## C40 CrSi$_{2}$
r2SCAN results
mean force-constant self-term for Cr: 306 N/m
mean force-constant self-term for Si: 215 N/m

## ZnCaBaAs$_{2}$ (space group Cmc2$_{1}$, orthorhombic)
r²SCAN+rVV10 results
theoretical minimum direct band gap: 0.94 eV